Q: What does DFT-PBEsol give for intermetallic TiNb2Au9 (P-3m1) (remark: doubtful: two programs disagree under PBEsol)?
A: The total magnetic moment per atom is 0.51 μB per atom.